Formula & Space group & Theory & Result \\
\hline
RhPtIn & P6$_{3}$/mmc & r2SCAN meta-GGA & volume-normalized absorption cross section of a small nanosphere in water (400–700 nm) 19 μm²/μm³; volume-normalized absorption cross section of a small nanosphere in water (700–1350 nm) 4.8 μm²/μm³ \\
La$_{2}$AgSb & P4/mmm & r2SCAN+rVV10 & absorptive part ε$_{2}$ of the interband dielectric function averaged from 800 to 2500 nm 29 \\
HfNb$_{3}$B$_{4}$ & Pmm2 & r2SCAN meta-GGA & R(450 nm) 45 %; R(550 nm) 48 %; R(633 nm) 51 %; R(650 nm) 52 % \\
K$_{2}$SrNi(NO$_{2}$)$_{6}$ & Fm$\bar{3}$ & r2SCAN+U & mean Bader basin volume V$_{Bader}$ of K 20.3 Å3; mean Bader basin volume V$_{Bader}$ of Sr 15.9 Å3; mean Bader basin volume V$_{Bader}$ of Ni 9.2 Å3; mean Bader basin volume V$_{Bader}$ of N 7.8 Å3; mean Bader basin volume V$_{Bader}$ of O 14.6 Å3 \\